crystal & space group & system & method & result & observed \\
\hline
Al4AsPSe3 & P-6m2 & - & DFT (PBE) & ρ$_{calc}$ 3.752 g/cm^3; mean nearest-neighbour distance 2.519 Å; unit-cell edge length a 7.875 Å; cell parameter along the c axis 3.714 Å; average Se-site bond length (4 nearest neighbors) 2.535 Å & - \\
CdZnSe$_2$ & P3m1, no. 156 & - & DFT (PBEsol) & ρ$_{calc}$ 5.531 g/cm^3; mean nearest-neighbour distance 2.492 Å; unit-cell edge length a 4.126 Å; cell parameter along the c axis 6.837 Å; average Se-site bond length (4 nearest neighbors) 2.542 Å & - \\
orthorhombic perovskite CdSnO$_3$ & - & - & r2SCAN meta-GGA & ρ$_{calc}$ 7.591 g/cm^3; mean nearest-neighbour distance 2.106 Å; unit-cell edge length a 5.615 Å; b-axis lattice constant 7.921 Å; cell parameter along the c axis 5.491 Å; smallest separation between any tin atom and another atom 2.060 Å & density 7.615 g/cm³ (perovskite type, X-ray cell volume), a = 7.8 Å (perovskite, monoclinic pseudocubic cell, 8 formula units, on the paper's own axes) \\
CoZnO$_2$ & P3m1, no. 156 & antiferromagnetic order between adjacent (0001) planes & DFT (PBEsol) & ρ$_{calc}$ 5.624 g/cm^3; mean nearest-neighbour distance 1.952 Å & - \\